First-principles data

Nb/W(211) (single adatom) by transition-state theory on r²SCAN+rVV10 with PBEsol's prefactor (remark: this method missed its lab check on barriers; the program warned about an electronic state; the slab's magnetism may be an artefact) => hopping rate per path in the second easiest direction at 25 °C 2.7e-38 s⁻¹, hopping rate per path in the second easiest direction at 100 °C 3.1e-28 s⁻¹, hopping rate per path in the second easiest direction at 250 °C 9.3e-17 s⁻¹, hopping rate per path in the second easiest direction at 400 °C 2.1e-10 s⁻¹